When an O atom (bonded to 3 Ga; 2.84 Å from the defect) at an O vacancy holding two H (charge +2; as one H on metal and a hydroxyl; the missing O was bonded to 3 Ga; nearest metals Ga at 1.6 Å, Ga at 2.0 Å, Ga at 2.7 Å, Ga at 3.4 Å and Ga at 3.4 Å) in a-Ga-Zn-O (cation ratio Ga:Zn = 2:1) is calculated with HSE06 on r2SCAN geometries (remark: such values missed their lab check; a learned potential made the glass; includes a lasting rearrangement of the glass; the sign means little, as η is near 1), the ¹⁷O QCC (C_Q) is 4.86 MHz.

When an O atom (bonded to 1 In and 2 Ga at 1.86 to 2.17 Å) in amorphous InGaZnO4 of low density (5.24 g/cm³) (defect-free, quenched sample 3) is calculated with r2SCAN with semicore states (remark: such values missed their lab check; a learned potential made the glass), the ¹⁷O QCC (C_Q) is 2.94 MHz.